Within RPBE, interstitial H in the Σ5 (310)[001] symmetric tilt GB of CaF2-structured NiSi2 (A = 0.92 nm² per solute) (remark: not checked against measurements; the fracture surfaces are metastable; the cut leaves faces that lie above the crystal's plain ones) is found to have a Rice-Wang change in the work of separation per solute atom (negative if embrittling) (solute left where the cleavage finds it) of -0.74 eV.

An O atom (bonded to C, and to Hf of the surface; accepting an H bond from O) of intact adsorbed hexafluoroacetylacetone (enol) on hydroxylated monoclinic HfO2(001) surface (7.6 bridging OH/nm²) (areal coverage of 0.95 per square nanometer) was studied in PBEsol ΔSCF on r²SCAN+rVV10 geometries (remark: not checked against measurements; at best metastable, as a reacted form is lower), where its core-level O 1s binding-energy shift (relative to O bonded to C in gaseous Hhfac) equals -2.35 eV.

Within ωB97M-V//ωB97X-D3(BJ), the gas-phase proton-transfer reaction Pt(CH3)(OH)(CO)2 + H2O → Pt(OH)2(CO)2 + CH4 (remark: this method missed its lab check on transition metals' reaction enthalpies) is found to have a reaction enthalpy at 298 K of 8.2 kJ/mol, a Gibbs energy of reaction at 100 °C and 1 bar of 12.5 kJ/mol, a Gibbs energy of reaction at 200 °C and 1 bar of 13.6 kJ/mol, a Gibbs energy of reaction at 300 °C and 1 bar of 14.7 kJ/mol and a Gibbs energy of reaction at 400 °C and 1 bar of 15.8 kJ/mol.

the Σ5 (310) symmetric tilt grain boundary about the [001] axis in L12 Al3Sc, with Ta substituting for Al (number of solute atoms per unit GB area = 0.95 nm⁻²) was studied in r²SCAN + Landauer transport (remark: this method missed its lab check on pure metals' clean boundaries; may not be converged), where its specific resistance added to the clean boundary's equals 0.12 fΩ m², its specific resistance equals 1.91 fΩ m², its mean electron reflection probability equals 52.6 % and its Landauer conductance per area equals 0.2745 ×10¹⁵ S/m².

Mn substituting for Al at the Σ9 (221)[1-10] symmetric tilt grain boundary in CsCl-type RuAl (3.75 solute atoms per nm²) was studied in r²SCAN + Landauer transport (remark: this method missed its lab check on pure metals' clean boundaries; the solute hardly binds there; the solute's site lies off the boundary plane; what a magnetic solute adds depends strongly on the functional; may not be converged), where its specific resistance added to the clean boundary's equals 0.317 fΩ m², its specific resistance equals 1.17 fΩ m², its mean electron reflection probability equals 61.7 % and its Landauer conductance per area equals 0.5284 ×10¹⁵ S/m².

Within rev-vdW-DF2, the band of the bend of OH bonded to La and Si (the highest in wavenumber of 3 such; one mode per cell) at the reacting site before the step La-O-H* + Hf(NMe2)4 → La-O-Hf(NMe2)3* + HNMe2 (earlier: LaCp3 binds at O-H and loses Cp as CpH, then H2O replaces the grafted group's Cp with OH, releasing CpH (twice)) on Q³ α-cristobalite SiO2(101) surface (4.9 SiOH nm⁻²) (supercell cross-section 1.6 nm²) (remark: not checked against measurements; other bonds also changed, which the equation doesn't show) is found to have an infrared intensity (per cell, field normal to the surface) of 46 km/mol.

Pd_Ga in wurtzite gallium(III) nitride (1×10^20 uncharged defects per cm³, each with 3 unpaired electrons, mean over directions) was studied in PBEsol (partly with r²SCAN force constants) + T-matrix and Boltzmann transport (remark: the same calculation in r2SCAN missed its lab check; leaves out scattering by the defect's spin or reorientation), where its lattice thermal conductivity at 300 K (with only the defect's mass change) equals 174 W/(m K) and its lattice thermal conductivity at 300 K (with only the defect's force-constant change) equals 138 W/(m K).

Within binary-encounter-Bethe (BEB) theory on Hartree-Fock orbitals with an ωB97M-V threshold, gaseous Ga(C5Me5) (name: (pentamethylcyclopentadienyl)gallium) (remark: this method missed its lab check) is found to have a peak total electron-impact ionization cross section of 27.4 Å².

the reaction Mo(CH2CHCHCH2)3* + O* → Mo(CH2CHCHCH2)2* + CH2CHCH(CH2)O* on Mo(110) precovered with 9.1 O per nm² (1.75 nm² cell) was studied in harmonic transition-state theory on optB88-vdW//rev-vdW-DF2 (remark: the same calculation in rev-vdW-DF2 missed its lab check on clean surfaces' barriers; the barrier may be too high, as the path starts above the reactants' lowest state; the layer rearranges into a higher form than its reference, and a lower one may exist; only an estimate, as no saddle converged; may be too fast, as any rise to the separated fragments isn't counted), where its log10 of the forward rate constant in s⁻¹ (200 °C, per site at unit coverages) equals -20.1, its log10 of the forward rate constant in s⁻¹ (300 °C, per site at unit coverages) equals -13.9 and its log10 of the forward rate constant in s⁻¹ (400 °C, per site at unit coverages) equals -9.5.

Ge_La-Ge_La in hexagonal lanthana (P-3m1, No. 164) (charge -1, spin 1/2, about C1 symmetry, nucleus: O with 4 La at 2.30 to 2.56 Å, part of the defect, 3.38 Å from the atom with the most spin) was studied in r²SCAN on HSE06 geometries (remark: this charge is never the stable one), where its quadrupole coupling eQVzz/h of ¹⁷O equals -1.09 MHz and its net spin on the atom (in its Voronoi cell) equals 0.000 electrons.

Ti_Si-O_i in 4H-silicon carbide (4H polytype, charge +1, spin 1/2, on the quasi-cubic site of Si, about Cs symmetry, nucleus: C with 3 Si at 1.86 to 1.89 Å and 1 Ti at 2.01 Å, 3.03 Å from the atom with the most spin) was studied in HSE06 hybrid DFT, where its isotropic ¹³C hyperfine coupling a equals 2.02 MHz, its axial ¹³C hyperfine coupling b (A∥ = a + 2b) equals 4.20 MHz, its net spin on the atom (in its Voronoi cell) equals 0.028 electrons, its net s spin on the atom (in its PAW sphere) equals 0.001 electrons and its net p spin on the atom (in its PAW sphere) equals 0.014 electrons.

Within HSE06 hybrid DFT, Ni_ad on free-standing ML GaTe (remark: the same atoms are lower as another defect; such sites, shapes and spins missed their lab check) is found to have a height of the Ni atom above the sheet's outer atomic plane (charge 0) of 0.54 Å, a Bader charge of the Ni atom (charge 0) of -0.12 e, a net spin moment (charge -1) of 1 μB, a distance from the Ni atom to its nearest neighbour, Ga (charge -1) of 2.20 Å, a height of the Ni atom above the sheet's outer atomic plane (charge -1) of 0.38 Å and a Bader charge of the Ni atom (charge -1) of -0.03 e.